| formula | space group | case | functional | defect formation enthalpy ΔHf [eV] |
|---|---|---|---|---|
| HfZrTa2Te8 | No. 164 | neutral point defect v_Ta, 36-atom cell, from the pure elements | rVV10 | 1.26 |